{"compound": "ZnTe", "space_group": "R-3m", "system": "two-dimensional structure, 2 ML", "method": "LDA", "electron affinity [eV]": 3.85, "observed": "ZnTe (zincblende, F-43m): electron affinity = 3.53 eV"}